{"formula": "cubic Cu₃AsS₄", "sg": "P-43m", "case": "Ir-for-Cu substitution (Ir_Cu), 1 in 12", "xc": "optB88-vdW", "density of states within about 0.4 eV of the Fermi energy [states/eV per atom]": 0.380}
{"formula": "monoclinic BiZnBaSb", "sg": "C2/m", "case": "neutral vacant Sb site (Va_Sb), 32-atom cell", "xc": "HSE06", "density of states within about 0.4 eV of the Fermi energy [states/eV per atom]": 0.192}
{"formula": "Ca4Sc4AlZn15", "sg": "R3m", "xc": "r2SCAN+rVV10", "remark": "doubtful: the average over energy may be far from the value at the Fermi level itself, and can even change the other way", "density of states within about 0.4 eV of the Fermi energy [states/eV per atom]": 0.477}
{"formula": "tetragonal NiCoCaGe₂", "sg": "I-4m2", "case": "neutral interstitial Ge (Geᵢ), 25-atom cell", "xc": "HSE06", "density of states within about 0.4 eV of the Fermi energy [states/eV per atom]": 0.281, "spin polarization near the Fermi level [%]": 12.72, "total spin magnetic moment of the cell [μ_B]": 7.189, "maximum site-projected spin moment [μ_B]": 1.660}
{"formula": "hexagonal Ni₃Pt", "sg": "P6₃/mmc", "case": "Li-for-Ni substitution (Li_Ni), 1 in 18", "xc": "HSE06", "remark": "doubtful: the cells may be in different spin or electronic states, so their differences needn't come from the stated change", "density of states within about 0.4 eV of the Fermi energy [states/eV per atom]": 0.307, "spin polarization near the Fermi level [%]": -40.71, "total spin magnetic moment of the cell [μ_B]": 18.27, "maximum site-projected spin moment [μ_B]": 1.147}
{"formula": "Ir5GaAl4", "sg": "P4/mmm", "case": "neutral Ir vacancy (site 2 of 3), 40-atom cell", "xc": "HSE06", "density of states within about 0.4 eV of the Fermi energy [states/eV per atom]": 0.144}
{"formula": "tetragonal Ag₂Pd₉Nb", "sg": "P4/mmm", "case": "Cd-for-Ag substitution (Cd_Ag), 1 in 4", "xc": "SOGGA", "density of states within about 0.4 eV of the Fermi energy [states/eV per atom]": 0.833}
{"formula": "orthorhombic distrontium copper trioxide", "sg": "Immm", "xc": "PBEsol", "density of states within about 0.4 eV of the Fermi energy [states/eV per atom]": 0.135, "arithmetic mean of the Voigt and Reuss shear moduli [GPa]": 59.59, "E_VRH [GPa]": 150.9, "Poisson's ratio (Hill)": 0.266, "speed of sound (longitudinal, polycrystalline) [km/s]": 5.780, "isotropic aggregate VS [km/s]": 3.263}
{"formula": "monoclinic Ca₅Sr₂Ba₅", "sg": "C2/m", "case": "K-for-Sr substitution (K_Sr), 1 in 6", "xc": "EV93", "density of states within about 0.4 eV of the Fermi energy [states/eV per atom]": 1.485}
{"formula": "tetragonal AlCu₄Au₅", "sg": "P4/mmm", "case": "neutral Au-on-Cu antisite defect (Au_Cu) (next to 1 Al, 8 Au and 5 Cu), 40-atom cell", "xc": "r2SCAN+SOC", "density of states within about 0.4 eV of the Fermi energy [states/eV per atom]": 0.278}
{"formula": "monoclinic Sc₆As₂PSb₃", "sg": "C2/m", "xc": "rev-vdW-DF2", "density of states within about 0.4 eV of the Fermi energy [states/eV per atom]": 0.240, "excess enthalpy over a mechanical mixture of R-3m Sc₂AsSb and R-3m Sc₂PSb [meV/atom]": 2.203}
{"formula": "rhombohedral Hf₂CSn", "sg": "R-3m", "xc": "MS-PBEl", "density of states within about 0.4 eV of the Fermi energy [states/eV per atom]": 0.448}
{"formula": "tetragonal dinickel silicide", "sg": "I4/mmm", "xc": "r2SCAN", "density of states within about 0.4 eV of the Fermi energy [states/eV per atom]": 0.516}
{"formula": "orthorhombic Bi₂In₂Zr₅Hf₃", "sg": "Imm2", "xc": "PBEsol", "density of states within about 0.4 eV of the Fermi energy [states/eV per atom]": 0.839, "excess enthalpy over a mechanical mixture of Cmmm Hf₄InBi and Cmmm Zr₄InBi [meV/atom]": 1.108}
{"formula": "cubic Cu₄RhCa", "sg": "F-43m", "case": "Ni-for-Cu substitution (Ni_Cu), 1 in 16", "xc": "LDA", "density of states within about 0.4 eV of the Fermi energy [states/eV per atom]": 0.470}
{"formula": "monoclinic RhLaSb₂", "sg": "C2/m", "case": "neutral interstitial Sb (Sbᵢ), 32-atom cell", "xc": "HSE06", "density of states within about 0.4 eV of the Fermi energy [states/eV per atom]": 0.377}
{"formula": "GaTa₂C MAX phase", "xc": "N12", "density of states within about 0.4 eV of the Fermi energy [states/eV per atom]": 0.348}
{"formula": "γ-Nb₄N₃", "case": "Al-for-Nb substitution (Al_Nb) (5-fold site), 1 in 20", "xc": "optB88-vdW", "density of states within about 0.4 eV of the Fermi energy [states/eV per atom]": 0.409}
{"formula": "orthorhombic La₃CaTe₄", "sg": "Cmmm", "xc": "LDA", "density of states within about 0.4 eV of the Fermi energy [states/eV per atom]": 0.491}
{"formula": "cubic In₂Sc₆N", "sg": "Fm-3m", "case": "neutral vacant N site (Va_N), 36-atom cell", "xc": "optPBE-vdW", "density of states within about 0.4 eV of the Fermi energy [states/eV per atom]": 0.999}
{"formula": "A15 Nb3Sn", "sg": "Pm-3n", "case": "Zr substituting for Nb, 1 in 24", "xc": "r2SCAN", "remark": "doubtful: the cells may differ in a second way, such as a distortion that only some of them made, so their differences needn't come from the stated change", "density of states within about 0.4 eV of the Fermi energy [states/eV per atom]": 1.104}
{"formula": "cubic InPd₃", "sg": "Pm-3m", "xc": "WC", "density of states within about 0.4 eV of the Fermi energy [states/eV per atom]": 0.755}
{"formula": "MgAu5Cu4", "sg": "P4/mmm", "case": "neutral Cu vacancy (next to 8 Au and 6 Cu), 40-atom cell", "xc": "optB88-vdW", "density of states within about 0.4 eV of the Fermi energy [states/eV per atom]": 0.292}
{"formula": "trigonal Al₂Nb₄CN", "sg": "P-3m1", "case": "Bi-for-Nb substitution (Bi_Nb) (next to 3 C), 1 in 16", "xc": "r2SCAN", "density of states within about 0.4 eV of the Fermi energy [states/eV per atom]": 0.394}